Calculated properties

Calculations on Sc11Rh4Al9 intermetallic (space group Cmmm) with r²SCAN yield a shear modulus of 52 GPa and a Young's modulus of 132 GPa.